Calculated properties

r²SCAN predicts that Sn₄Nb₆Hf₄MgC₈ [P2/m] has a calculated density of 8.69 g cm⁻³, an energy above the convex hull of competing phases of 82 meV per atom, an E_coh per atom of 6.69 eV/atom and a DOS at the Fermi level of 0.33 per eV per atom.